{"formula": "periclase (MgO)", "case": "B substituting for Mg paired with Ti substituting for Mg, charge 0, spin 3/2, about C1 symmetry, nucleus: O with 1 B at 1.51 Å, 4 Mg at 2.03 to 2.43 Å and 1 Ti at 2.26 Å, 2.26 Å from the atom with the most spin", "xc": "HSE06", "remark": "a state with opposed spins is lower; the ground state is unsure", "PAW-sphere p spin population of the atom [electrons]": 0.027}
{"formula": "hexagonal La2O3", "sg": "P-3m1", "case": "Sn on La's site, charge -2, spin 1/2, about C1 symmetry, nucleus: O with 1 Sn at 2.31 Å and 3 La at 2.31 to 2.45 Å, 2.31 Å from the atom with the most spin, mean of 2 alike", "xc": "HSE06", "remark": "this charge is never the stable one", "PAW-sphere p spin population of the atom [electrons]": 0.045}
{"formula": "theta-Al2O3", "case": "F substituting for O paired with F substituting for O, charge +1, spin 1/2, on the O site with 3 Al at a mean 1.83 Å and the O site with 3 Al at a mean 1.79 Å, about C1 symmetry, nucleus: O with 3 Al at 1.75 to 1.86 Å, 3.39 Å from the atom with the most spin", "xc": "HSE06", "remark": "this charge is never the stable one", "PAW-sphere p spin population of the atom [electrons]": 0.030}
{"formula": "bixbyite In2O3", "case": "Co substituting for In, charge -1, spin 3/2, on the In site with 6 O at a mean 2.19 Å, about C2 symmetry, nucleus: O with 3 In at 2.11 to 2.19 Å and 1 Co at 2.21 Å, 2.21 Å from the atom with the most spin, mean of 2 alike", "xc": "HSE06", "PAW-sphere p spin population of the atom [electrons]": 0.024}
{"formula": "rutile GeO2", "sg": "P42/mnm, #136", "case": "Y substituting for Ge, charge +1, spin 1, about C2v symmetry, nucleus: O with 3 Ge at 1.88 to 1.92 Å, 2.59 Å from the atom with the most spin, mean of 4 alike", "xc": "HSE06", "PAW-sphere p spin population of the atom [electrons]": 0.036}
{"formula": "ferroelectric orthorhombic HfO2", "case": "Ti substituting for Hf paired with Zr substituting for Hf, charge -1, spin 1/2, about C1 symmetry, nucleus: O with 1 Ti at 2.03 Å, 1 Hf at 2.11 Å and 1 Zr at 2.11 Å, 2.03 Å from the atom with the most spin", "xc": "HSE06", "remark": "the electron may be partly the host's own", "PAW-sphere p spin population of the atom [electrons]": -0.003}
{"formula": "monoclinic ZrO2", "sg": "P21/c, #14", "case": "Ge substituting for Zr paired with the O vacancy, charge -1, spin 1/2, on the O site with 3 Zr at a mean 2.09 Å, about C1 symmetry, nucleus: O with 3 Zr at 2.07 to 2.16 Å, 2.93 Å from the atom with the most spin", "xc": "HSE06", "PAW-sphere p spin population of the atom [electrons]": 0.009}
{"formula": "monoclinic Ga2O3", "case": "Be substituting for Ga paired with Fe substituting for Ga, charge -1, spin 5/2, on the Ga site with 4 O at a mean 1.84 Å and the Ga site with 6 O at a mean 2.00 Å, about C1 symmetry, nucleus: O with 2 Ga at 1.84 to 1.94 Å and 1 Fe at 1.94 Å, 1.94 Å from the atom with the most spin", "xc": "HSE06", "PAW-sphere p spin population of the atom [electrons]": 0.111}
{"formula": "2H-AlN", "case": "Hf substituting for Al, charge -1, spin 1, about Cs symmetry, nucleus: N with 4 Al at 1.84 to 1.91 Å, 3.53 Å from the atom with the most spin", "xc": "HSE06", "remark": "the ground state is unsure", "PAW-sphere p spin population of the atom [electrons]": 0.045}
{"formula": "quartz (SiO2)", "sg": "P3221, #154", "case": "Zr substituting for Si paired with Cu in an interstitial position, charge +2, spin 1/2, about C1 symmetry, nucleus: O with 2 Si at 1.68 Å and 1 Cu at 1.92 Å, 1.92 Å from the atom with the most spin", "xc": "HSE06", "PAW-sphere p spin population of the atom [electrons]": 0.035}
{"formula": "BN", "sg": "F-43m, #216", "case": "C substituting for N paired with the B vacancy, charge -1, spin 1/2, about Cs symmetry, nucleus: N with 3 B at 1.50 to 1.52 Å, with the most spin, mean of 2 alike", "xc": "HSE06", "PAW-sphere p spin population of the atom [electrons]": 0.317}
{"formula": "HfZrO4", "sg": "Pc", "case": "Mn on Hf's site, polar orthorhombic phase, Hf and Zr in alternate (001) planes, charge +1, spin 2, about C1 symmetry, nucleus: O with 2 Hf at 2.01 to 2.23 Å and 1 Zr at 2.16 Å, 4.01 Å from the atom with the most spin", "xc": "HSE06", "remark": "a state with opposed spins is lower; the ground state is unsure", "PAW-sphere p spin population of the atom [electrons]": 0.043}